Simulation summary

1. N_O in the Ru(0001)/a-SiO<sub>2</sub>/Ru(0001) stack with 1.1 excess O per nm², 4.4 Å from the electrode's outer plane at interface 1, in the amorphous SiO2, at a site bonded to 2 Si, 10.5×10¹³ per cm²: LAK (remark: one site in one model; not checked against measurements) E<sub>f</sub> at the electrode's E<sub>F</sub> (N<sub>2</sub> and O<sub>2</sub> molecule references) 4.83 eV
2. H_O in the Mo(110)/a-SiO<sub>2</sub>/Mo(110) stack with 1.8 excess O per nm², 1.1 Å from the electrode's outer plane at interface 1, at a site bonded to 2 Mo + 1 Si, 8.9×10¹³ per cm²: DFT (r2SCAN) (remark: one site in one model; the defect moves or rebonds away from this site; includes a wider rearrangement of the stack; not checked against measurements) E<sub>f</sub> at the electrode's E<sub>F</sub> (H<sub>2</sub> and O<sub>2</sub> molecule references) 3.71 eV
3. H on O's site in a stack of monoclinic HfO2(010) between W(110) electrodes, 1.5 Å from the electrode's outer plane at interface 1, at a site bonded to 1 Hf + 2 W, 9.4×10¹³ per cm²: DFT-PBEsol (remark: one site in one model; includes another atom's leaving its site; not checked against measurements) E<sub>f</sub> at the electrode's E<sub>F</sub> (H<sub>2</sub> and O<sub>2</sub> molecule references) 3.54 eV
4. hydrogen on oxygen's site in a stack of monoclinic HfO<sub>2</sub>(010) sandwiched between TiN(001) electrodes with 7.5 more oxygen atoms per nm², 2.0 Å from the electrode's outer plane at interface 1, at a site bonded to 1 Hf + 1 Ti, 9.4×10¹³ per cm²: LAK (remark: one site in one model; the defect moves or rebonds away from this site; includes a wider rearrangement of the stack; not checked against measurements) E<sub>f</sub> at the electrode's E<sub>F</sub> (H<sub>2</sub> and O<sub>2</sub> molecule references) 2.29 eV
5. O_i in an m-ZrO<sub>2</sub>(010) stack with TiN(001) electrodes on both sides, 2.0 Å from the electrode's outer plane at interface 1, 9.2×10¹³ per cm²: hybrid DFT (HSE06) (remark: one site in one model; the defect moves or rebonds away from this site; not checked against measurements) formation energy at the metal gate Fermi level, chemical potential from O<sub>2</sub> molecules -5.34 eV
6. oxygen vacancy defect in an amorphous SiO<sub>2</sub> capacitor with top and bottom TiN(001) electrodes and 1.7 more oxygen atoms per nm², 10.1 Å from the electrode's outer plane at interface 1, in the amorphous SiO2, at a site bonded to 2 Si, 8.6×10¹³ per cm²: hybrid DFT (HSE06) (remark: one site in one model; not checked against measurements) formation energy at the metal gate Fermi level, chemical potential from O<sub>2</sub> molecules 6.00 eV, energy to scavenge this O into the electrode by exchange with an inner N, which moves towards or into the interface (ΔE < 0 favourable) 4.43 eV, reaction energy for O scavenging from this site by an existing N vacancy in the electrode (negative = exothermic) 1.86 eV, O transfer energy from this site to the nearer interface (negative = favourable) 2.12 eV
7. O on N's site in a stack of amorphous Al2O3 between TiN(001) electrodes with 5.2 more O per nm², in the electrode's outer plane at interface 1, at a site bonded to 5 Ti, 8.6×10¹³ per cm²: LAK (remark: one site in one model; not checked against measurements) E<sub>f</sub> at the electrode's E<sub>F</sub> (O<sub>2</sub> and N<sub>2</sub> molecule references) -2.46 eV
8. interstitial N in a stack of orthorhombic Hf0.5Zr0.5O2 between TiN(111) electrodes, 1.4 Å from the electrode's outer plane at interface 1, 6.3×10¹³ per cm²: DFT (r2SCAN) (remark: one site in one model; not checked against measurements) formation energy at the metal gate Fermi level, chemical potential from N<sub>2</sub> molecules -3.99 eV
9. Ta on Si's site in a stack of amorphous SiO2 between TaN(001) electrodes with 4.0 more O per nm², 2.2 Å from the electrode's outer plane at interface 1, at a site bonded to 4 O, 8.0×10¹³ per cm²: DFT (r2SCAN) (remark: one site in one model; the defect moves or rebonds away from this site; includes another atom's leaving its site; not checked against measurements) formation energy at the electrode's Fermi level (against bcc Ta and Si) -0.19 eV
10. Ta vacancy in a stack of monoclinic HfO2(001) between TaN(001) electrodes, in the electrode's outer plane at interface 1, at a site bonded to 4 N + 1 O, 7.5×10¹³ per cm²: DFT (r2SCAN) (remark: one site in one model; includes another atom's leaving its site; includes a wider rearrangement of the stack; not checked against measurements) formation energy at the electrode's Fermi level (against bcc Ta) -0.50 eV
11. Al on Hf's site in a stack of amorphous HfO2 and amorphous SiO2 between TiN(001) electrodes with 1.7 more O per nm², 2.4 Å from the electrode's outer plane at interface 1 (with the amorphous HfO2), at a site bonded to 1 N + 6 O, 8.6×10¹³ per cm²: DFT (r2SCAN) (remark: one site in one model; not checked against measurements) formation energy with E<sub>F</sub> pinned to the electrode's Fermi level, against fcc Al and hcp Hf 1.37 eV
12. an O vacancy in a stack of monoclinic HfO2(010) between Mo(110) electrodes with 5.6 more O per nm², 6.9 Å from the electrode's outer plane at interface 2, in the monoclinic HfO2, at a site bonded to 4 Hf, 9.4×10¹³ per cm²: LAK (remark: one site in one model; not checked against measurements) formation energy at the metal gate Fermi level, chemical potential from O<sub>2</sub> molecules 6.67 eV, gettering energy of this site's O into interior interstitial sites of the electrode (negative = favorable) 6.01 eV, O transfer energy from this site to the nearer interface (negative = favourable) 2.88 eV